When Zr₂Co₂Zn (No. 127) is calculated with r2SCAN, the enthalpy of formation is -0.23 eV atom⁻¹.